WAlGe (space group I4mm) by MS-B86bl => enthalpy of formation -0.07 eV atom⁻¹